Computed values

| Compound | Symmetry | Case | Functional | Remark | Result |
|---|---|---|---|---|---|
| HfPtSe4 | No. 1 | - | rev-vdW-DF2 | - | crystallographic density Dx 8.082 g cm⁻³; average nearest-neighbor distance 2.559 Å; lattice parameter a 7.167 Å; b lattice parameter 7.199 Å; cell length c 11.61 Å |
| Sc2PbZrO6 | No. 146 | - | BLYP | - | calculated band gap 3.29 eV |
| AlGa3TeSeS2 | P1 | P1 order with 50% unlike pairs | MACE-MPA-0+D3(BJ) (machine-learned potential) | - | average volume per atom 24.2 Å³ per atom |
| InBi | No. 129 | ε_biax = +4.5% in the (100) plane | MACE-MPA-0 (machine-learned potential) | without LO-TO splitting | highest Γ-point phonon frequency 114 cm-1 |
| Li4YSc3Te8 | No. 12 | - | r2SCAN | - | E_form -1.40 eV/atom |
| ordered InGa0.5Al0.5O3 | No. 8 | - | GW (G0W0 from PBE) | - | calculated minimum vertical band gap 3.426 eV |
| SrNiO3 | No. 186 | ε_biax = -0.75% in the (11-20) plane | WC | - | calculated minimum vertical band gap 1.363 eV |
| CaAgBi | P63mc | at 4 GPa | PBEsol | - | average volume per atom 24.0 Å³ per atom |
| K2SnCl4I2 | No. 139 | - | HSE06 | - | calculated band gap 2.45 eV |
| TiReFe4 | No. 216 | lattice fixed to that of TiMnFe4 | PBEsol | - | magnetic moment per atom 0.75 μB/atom |
| Co8Rh3 | No. 12 | - | r2SCAN | - | magnetic moment per atom 1.65 μB/atom |
| Ir3RhCo6 | No. 156 | - | HSE06 | doubtful: the cell isn't fully relaxed | average volume per atom 13.0 Å³ per atom |
| KNaMnCl6 | No. 149 | - | HISS | - | largest local magnetic moment (spin contribution) 3.337 μ_B |
| Ti3Ni4Ge4 | No. 71 | pressure: 9 GPa | r2SCAN | - | calculated band gap 0.00 eV |
| RhAgCuAl5 | No. 156 | - | OFR2 | - | E_form -0.30 eV/atom |
| BaSiN2 | No. 122 | - | r2SCAN | - | orientationally averaged effective hole mass (harmonic average) 0.743 m0 |